First-principles data

According to DFT-PBE, Co₂NiSi₂V [Pmc2₁] (biaxial ε_∥ = +1.6%, (001) plane) has a maximum first-shell Co–neighbour separation r_max of 2.303 angstrom and a lattice strain Δd/d_0 of the (001) planes of -1.876 %.
At the DFT-PBE level, AlF₄K [I4̄m2] ([100], [001] shear strain component = +1.5%) shows a calculated band gap E_g of 6.43 eV.
According to DFT-PBE, Ge₂O₆TaTi [Fm3̄m] has a volume per atom of 12.4 Å³ per atom.
According to vdW-DF2, AlAsGa₅P₅ [Cm] (biaxial ε_∥ = +1%, (001) plane) has a calculated band gap E_g of 0.78 eV.